AuAlSnTe₄ (C2, monoclinic); derived from AMSET without the carriers' screening of phonons (r2SCAN's bands fitted to HSE06's, with spin-orbit coupling), and from the phonons' Boltzmann equation (r2SCAN+rVV10); peak p-type ZT at 600 K with the lattice thermal conductivity scaled from 300 K: 0.75